Computed values

Q: What does r2SCAN+SOC give for holes in orthorhombic TaSr2O3N (Cmcm, orthorhombic)?
A: The peak τ-scaled power factor σS²/τ at 300 K is 10 ×10¹⁰ W/(m K² s), the peak τ-scaled power factor σS²/τ at 600 K is 19 ×10¹⁰ W/(m K² s) and the peak τ-scaled power factor σS²/τ at 900 K is 26 ×10¹⁰ W/(m K² s).

Q: What does r2SCAN+rVV10 and r2SCAN give for rhombohedral ScY2LaSe6 (R3, rhombohedral)?
A: The frequency ω of the strongest infrared-active mode is 163 1/cm, the intensity of the strongest infrared line is 968 km/mol, the total integrated IR intensity is 4375 km/mol and the frequency of the highest polar LO mode is 268 1/cm.